Calculations on a single Cu adatom on W(110) with Cr in a quarter of its top layer with GGA-PBEsol (remark: the added element's arrangement is assumed) yield a nearest-neighbour distance to W at the saddle point for the most facile hop of 2.46 Å, an adatom z coordinate at the saddle point of the easiest hop, with the clean surface's topmost atom at z = 0 of 2.04 Å, a QTAIM (Bader) charge at the saddle point of the lowest-barrier hop of -0.19 e and a Hirshfeld spin moment (absolute value) of the diffusing adatom at the top of the lowest hopping barrier of 0.00 μB.